Simulation summary

Calculations on Ni2NBr (space group P3m1, No. 156) with DFT (LDA) yield an E_f of 0.02 eV per atom.
Calculations on ScB7N8 (space group Imm2, No. 44) with DFT (LDA) (remark: doubtful: it includes the strain energy of another functional's geometry) yield an E_f of -1.01 eV per atom.
Calculations on In3Ga3N4As2 (space group P3m1) with PET-OMAD-S (machine-learned potential) yield an E_f of -0.05 eV per atom.
Calculations on MgCd2ZnS4 (space group Cm, No. 8) with vdW-DF-C09 yield an E_f of -0.97 eV per atom.
Calculations on PVSe4 (space group P-6m2, No. 187) with DFT (LDA) (remark: doubtful: it includes the strain energy of another functional's geometry) yield an E_f of -0.26 eV per atom.
Calculations on InAlGa2As2Bi2 (space group Pm, No. 6) with MACE-MPA-0 (machine-learned potential) yield an E_f of -0.12 eV per atom.
With DFT (LDA), we obtain for Re2FeB2 (space group P4/mbm, No. 127) (remark: doubtful: it includes the strain energy of another functional's geometry) an E_f of -0.30 eV per atom.
With DFT-PBEsol, we obtain for SnGe3O8 (space group Immm, No. 71) an E_f of -1.75 eV per atom.
Calculations on InGaPSb (space group Pmm2) with PBEsol+D3(BJ) yield an E_f of -0.07 eV per atom.
Calculations on alpha-PbO2-type SnO2 (space group Pbcn) with RPBE (remark: doubtful: it includes the strain energy of another functional's geometry) yield an E_f of -1.33 eV per atom. Experiment gives SnO2 (P42/mnm) a formation enthalpy of -138.1 kcal/mol (291 K).
With MACE-MPA-0 (machine-learned potential), we obtain for MgAl2SnO6 (space group R32, No. 155) an E_f of -2.52 eV per atom.
Calculations on YNb3C3 (space group P-6m2, No. 187) with DFT-PBE yield an E_f of 0.10 eV per atom.
With DFT (LDA), we obtain for MnNbS4 (space group Amm2) (remark: doubtful: it includes the strain energy of another functional's geometry) an E_f of -0.89 eV per atom.
With r2SCAN+D3(BJ), we obtain for Pt4S3Se5 (space group P3m1) (P3m1 order with 25% unlike pairs) an E_f of -0.46 eV per atom.
Calculations on Mo6C5 (space group C2/m, No. 12) with DFT (LDA) (remark: doubtful: it includes the strain energy of another functional's geometry) yield an E_f of -0.02 eV per atom.
Calculations on Ta5CrN6 (space group P-31m, No. 162) with SevenNet-l3i5 (machine-learned potential) yield an E_f of -0.80 eV per atom.
Calculations on α-WB with DFT-PBE yield an E_f of -0.37 eV per atom. In experiments on it, the formation enthalpy is -71.1 kJ/mol (tetragonal, 298 K).
Calculations on TaVO4 (space group Pmmm) with DFT-PBEsol yield an E_f of -2.60 eV per atom.
Calculations on WC (space group P63mc) with DFT-PBEsol yield an E_f of 0.53 eV per atom. In the lab, WC (P-6m2) shows a formation enthalpy of -0.197 eV/atom (298 K).
Calculations on Ni2Cu3Al3 (space group P4mm, No. 99) with DFT (r2SCAN) (remark: doubtful: it includes the strain energy of another functional's geometry) yield an E_f of -0.22 eV per atom.
With WC, we obtain for GaAlN2 (space group R-3m) an E_f of -0.73 eV per atom.
Calculations on a two-dimensional crystal of HfSnS2Se2 with DFT-PBEsol yield an E_f of -0.87 eV per atom.
With DFT-PBEsol, we obtain for CsCu3S2 (space group C2/m, No. 12) an E_f of -0.51 eV per atom.
With DFT-PBE, we obtain for B2 CuZr an E_f of -0.13 eV per atom.